Q: What does HSE06 give for a Si dopant on a Ga site complexed with a Li dopant on a Ga site in beta-gallium oxide (charge +1, spin 1, on the Ga site with 4 O at a mean 1.84 Å and the Ga site with 4 O at a mean 1.84 Å, about C1 symmetry)?
A: The sum of Ga atomic spin populations is -0.04 electrons, the sum of Li atomic spin populations is 0.00 electrons, the sum of O atomic spin populations is 2.04 electrons and the sum of Si atomic spin populations is 0.00 electrons.

Q: What does r2SCAN on HSE06 geometries give for a Sc dopant on a Ga site complexed with a Mn dopant on a Ga site in wurtzite gallium nitride [P6<sub>3</sub>mc] (charge +1, spin 3/2, about Cs symmetry)?
A: The sum of Ga atomic spin populations is 0.12 electrons, the sum of Mn atomic spin populations is 2.85 electrons, the sum of N atomic spin populations is 0.02 electrons and the sum of Sc atomic spin populations is 0.01 electrons.

Q: What does DD-PBE0 on HSE06 geometries give for a Li dopant on a Ga site in zinc-blende gallium phosphide (charge -1, spin 1/2, about C3v symmetry)?
A: The sum of Ga atomic spin populations is 0.08 electrons, the sum of Li atomic spin populations is 0.05 electrons and the sum of P atomic spin populations is 0.88 electrons.